Within r²SCAN, Ca3Ru2Ge7 in Cmmm is found to have a Fermi-level density of states of 0.40 per eV per atom.
Pd₉MnTi₂ in P4/mmm was studied in r²SCAN, where its magnitude of the Mn quadrupole coupling constant equals 5.75 MHz and its frequency of the uppermost Mn NQR line equals 1.73 MHz.
Rb3AcBi2Se6 in C2/m was studied in r²SCAN, where its E_g (r2SCAN, no SOC) equals 2.45 eV.
NaClO4 in Pnma was studied in r²SCAN, where its band gap pressure coefficient equals 221 meV/GPa, its calculated derivative of the band gap with respect to ln V equals -3.79 eV, its calculated dE_g^dir/d ln V equals -3.86 eV and its bulk modulus equals 17.1 GPa.
Co₂PO₅H in Pnnm was studied in r2SCAN+U, where its magnetic moment per atom equals 0.0 μB/atom.
Within r²SCAN, NaRbCsF₃ in P2₁/m is found to have a V/N of 20 Å3/atom.
Within r2SCAN+rVV10, C₁₄H₁₀IN in Cc is found to have an E_form of 0.1 eV/atom.
Within r²SCAN, La6Cu6O17 in C2/m is found to have a magnetic moment per atom of 0.0 μB/atom.
Within HSE06, CrP2O7 in C2 is found to have a calculated E_g (direct) of 1.96 eV.
Tl₃AsO₄ in P6₃ was studied in GW (G0W0 from r2SCAN), where its calculated E_g (direct) equals 4.43 eV, its quasiparticle weight at the valence band maximum equals 0.78, its quasi-particle pole strength at the conduction band bottom equals 0.83, its calculated SOC-corrected band gap equals 4.13 eV and its calculated lowest direct bandgap including spin-orbit interaction equals 4.35 eV.
Sn₃Hf₅S in P6₃/mcm was studied in r²SCAN, where its average Bader volume of Hf equals 16.2 Å^3, its average Bader volume of Sn equals 27.6 Å^3 and its average Bader volume of S equals 19.1 Å^3.
Within r²SCAN, Cu₄LaSr₂O₈ in Cmmm is found to have an E_form of -1.9 eV/atom.